## Nb$_2$O$_5$ (#59)
PBEsol results
min. optical phonon freq. at Γ (imag. as negative): 37.47 cm-1
mean κ$_{lat}$ (T = 300 K): 9.040 W/(m K)
orientation-averaged phonon thermal conductivity at room temperature for isotopically pure material: 9.044 W/(m K)
experimental value: Nb2O5 (amorphous): thermal conductivity = 1 W/(m K) (film, 298 K, before heating, picosecond thermoreflectance)

## GaInAg$_2$Te$_4$ (#82)
PET-OMat-S (machine-learned potential) results
min. optical phonon freq. at Γ (imag. as negative): 28.91 cm-1

## ZrCaK$_2$S$_4$ (#10)
HSE06 results
min. optical phonon freq. at Γ (imag. as negative): 71.10 cm-1

## AlB2-type TaB$_2$ (#191), uniaxially strained by -2% along [11$\bar{2}$0]
PET-MAD-S 1.6 (machine-learned potential) results
min. optical phonon freq. at Γ (imag. as negative): 409.2 cm-1

## cinnabar HgTe, (11$\bar{2}$0) plane strained biaxially by +2%
PET-OMAD-S (machine-learned potential) results
min. optical phonon freq. at Γ (imag. as negative): 17.82 cm-1

## Zn$_2$MgO$_3$ (#115)
r2SCAN results
min. optical phonon freq. at Γ (imag. as negative): 81.42 cm-1
mean κ$_{lat}$ (T = 300 K): 29.82 W/(m K)
lattice contribution to the thermal conductivity normal to the c axis at room temperature: 34.15 W/(m K)
lattice thermal conductivity κ$_L$ along c at room temperature: 21.15 W/(m K)
orientation-averaged phonon thermal conductivity at room temperature for isotopically pure material: 31.96 W/(m K)

## ZnRhTi$_2$ (#225)
PBEsol results
min. optical phonon freq. at Γ (imag. as negative): 93.69 cm-1

## rock salt InP (#225), [111] axis strained by -2.25%, remaining dimensions unchanged
r2SCAN results
min. optical phonon freq. at Γ (imag. as negative): 169.6 cm-1

## Al$_2$Ni$_5$La (#139)
PET-OMat-S (machine-learned potential) results
min. optical phonon freq. at Γ (imag. as negative): 76.77 cm-1

## Zn$_2$SrTeO$_6$ (#148)
MACE-MPA-0+D3(BJ) (machine-learned potential) results
min. optical phonon freq. at Γ (imag. as negative): 100.5 cm-1

## InGaSSe2 (Cc)
r2SCAN+D3(BJ) results
min. optical phonon freq. at Γ (imag. as negative): 50.59 cm-1
mean high-frequency relative permittivity: 6.460
n$_∞$ (orientational average): 2.542

## AlNbO4 (F-43m)
PBEsol results
min. optical phonon freq. at Γ (imag. as negative): 49.61 cm-1
mean high-frequency relative permittivity: 2.314
n$_∞$ (orientational average): 1.521
extraordinary minus ordinary refractive index: 0.000

## CaO2 (Cmcm)
PET-OMat-S (machine-learned potential) results
min. optical phonon freq. at Γ (imag. as negative): 39.26 cm-1

## CuTlTe (#129)
rVV10 results
min. optical phonon freq. at Γ (imag. as negative): -41.91 cm-1

## MoSnS$_3$Te (#156)
r2SCAN+D3(BJ) results
min. optical phonon freq. at Γ (imag. as negative): 21.39 cm-1

## Cu$_2$SiSe$_3$ (#44)
HSE06 results
min. optical phonon freq. at Γ (imag. as negative): 53.95 cm-1